DFT results

Formula, Symmetry, Case, Theory, Remark, ²⁹Si Fermi contact term [MHz], ²⁹Si anisotropic HFCC A_aniso (A∥ = A_iso + 2A_aniso) [MHz]
diamond cubic silicon, Fd-3m, "substitutional vanadium dopant, charge 0, spin 1/2, about D2d symmetry, nucleus: Si with 4 Si at 2.35 to 2.36 Å, 3.88 Å from the atom with the most spin, mean of 8 alike", r²SCAN on HSE06 geometries, the ground state is unsure; sensitive to the k-mesh; the isotropic part lacks core polarization, -17.8, 0.32
4H-silicon carbide, -, "F on the C site complexed with a C vacancy defect (F_C–Vac_C), 4H polytype, charge 0, spin 1/2, on the quasi-cubic site of C and the quasi-cubic site of C, about C1 symmetry, nucleus: Si with 3 C at 1.88 to 1.96 Å and 1 Si at 2.43 Å, 2.96 Å from the atom with the most spin", r²SCAN on HSE06 geometries, the isotropic part lacks core polarization, -63.3, -3.59
α-quartz silica, -, "N on the O site complexed with a F interstitial (N_O–F_i), charge -1, spin 1/2, about C1 symmetry, nucleus: Si with 3 O at 1.66 to 1.72 Å, 1 F at 1.72 Å and 1 N at 1.73 Å, 1.73 Å from the atom with the most spin", r²SCAN on HSE06 geometries, the isotropic part lacks core polarization, 35.4, -0.73
beta-Si3N4, P63/m, "C on Si's site next to C on Si's site, charge -1, spin 1/2, about C1 symmetry, nucleus: Si with 4 N at 1.72 to 1.74 Å, 2.58 Å from the atom with the most spin", PBEsol on HSE06 geometries, this charge is never the stable one; the isotropic part lacks core polarization, -85.1, -4.29